DFT results

| Crystal | System | Method | Remark | Initial-state O 1s binding energy relative to the average for oxygen in the defect-free film [eV] | Change in the atom's initial-state O 1s binding energy on introducing the defect [eV] |
|---|---|---|---|---|---|
| a-Ga-Zn-O (cation ratio Ga:Zn = 5:1) | O atom (bonded to 3 Ga; 2.97 Å from the defect) at an O vacancy (charge +2; the missing O was bonded to 3 Ga; nearest metals Ga at 2.3 Å, Ga at 2.3 Å, Ga at 2.9 Å, Ga at 3.0 Å and Zn at 3.3 Å) | r2SCAN | not checked against measurements; a learned potential made the glass; includes a lasting rearrangement of the glass; without the cell's charged background, about 0.2 eV higher per unit of positive charge; with the core hole its sign may differ | 0.01 | 0.36 |
| amorphous InGaZnO4 (a-InGaZnO4) | O atom (bonded to 2 In and 1 Ga; 3.88 Å from the defect) at an O vacancy holding one H (charge -1; as H on metal; the missing O was bonded to 2 In, 1 Ga and 1 Zn; nearest metals In at 1.8 Å, Zn at 1.9 Å, Ga at 2.3 Å, In at 2.6 Å and Zn at 3.0 Å) | r2SCAN | not checked against measurements; a learned potential made the glass; it may ionize in a larger cell; metals trap two of the electrons, and in HSE06 such forms are almost never as stable as charge +1; without the cell's charged background, about 0.2 eV higher per unit of positive charge; with the core hole its sign may differ | -0.08 | -0.20 |
| a-In-Zn-O (cation ratio In:Zn = 5:1) | O atom (bonded to 2 In and 1 Zn; 2.89 Å from the defect) at interstitial H (charge -1; as a hydroxyl; nearest metals In at 2.6 Å, In at 2.6 Å, In at 2.7 Å, Zn at 2.9 Å and In at 2.9 Å) | r2SCAN | not checked against measurements; a learned potential made the glass; it may ionize in a larger cell; metals trap two of the electrons, and in HSE06 such forms are almost never as stable as charge +1; includes a lasting rearrangement of the glass; without the cell's charged background, about 0.2 eV higher per unit of positive charge; with the core hole its sign may differ | -0.79 | -0.30 |
| a-Ga-Zn-O (cation ratio Ga:Zn = 1:2) | O atom (bonded to 2 Ga and 1 Zn; 2.95 Å from the defect) at an O vacancy holding two H (charge +2; as one H on metal and a hydroxyl; the missing O was bonded to 1 Ga and 3 Zn; nearest metals Ga at 1.7 Å, Zn at 2.1 Å, Zn at 2.3 Å, Zn at 2.9 Å and Ga at 3.4 Å) | r2SCAN | not checked against measurements; a learned potential made the glass; without the cell's charged background, about 0.2 eV higher per unit of positive charge; with the core hole its sign may differ | 0.35 | 0.30 |
| a-Ga-Zn-O (cation ratio Ga:Zn = 2:1) | O atom (bonded to 2 Ga and 2 Zn; 2.88 Å from the defect) at interstitial H (charge -1; as a hydroxyl; nearest metals Ga at 2.2 Å, Ga at 2.2 Å, Zn at 2.4 Å, Ga at 2.9 Å and Ga at 3.1 Å) | r2SCAN | not checked against measurements; a learned potential made the glass; metals trap two of the electrons; without the cell's charged background, about 0.2 eV higher per unit of positive charge; with the core hole its sign may differ | 0.10 | 0.18 |
| amorphous In-Ga-Zn oxide (In:Ga:Zn = 1:2:1) | O atom (bonded to 2 Ga and 1 Zn; 3.01 Å from the defect) at an O vacancy (charge 0; the missing O was bonded to 2 In, 1 Ga and 1 Zn; nearest metals Zn at 1.7 Å, In at 2.1 Å, In at 2.1 Å, Ga at 2.5 Å and In at 3.3 Å) | r2SCAN | not checked against measurements; a learned potential made the glass; with the core hole its sign may differ | -0.22 | -0.15 |
| a-InGaZnO (In:Ga:Zn = 2:3:1) | O atom (bonded to 2 Ga and 1 Zn; 3.03 Å from the defect) at interstitial H (charge +1; as a hydroxyl; nearest metals Ga at 2.3 Å, Ga at 2.5 Å, Ga at 2.5 Å, Ga at 2.9 Å and Zn at 3.0 Å) | r2SCAN | not checked against measurements; a learned potential made the glass; includes a lasting rearrangement of the glass; without the cell's charged background, about 0.2 eV higher per unit of positive charge; with the core hole its sign may differ | 0.36 | 0.26 |
| a-InGaZnO (In:Ga:Zn = 1:3:6) | O atom (bonded to 1 In, 1 Ga and 2 Zn; 3.85 Å from the defect) at interstitial H (charge -1; as H on metal; nearest metals Ga at 1.6 Å, Ga at 2.0 Å, Ga at 2.9 Å, In at 3.0 Å and Zn at 3.3 Å) | r2SCAN | not checked against measurements; a learned potential made the glass; usually not the lowest form at this charge; without the cell's charged background, about 0.2 eV higher per unit of positive charge; with the core hole its sign may differ | 0.20 | -0.20 |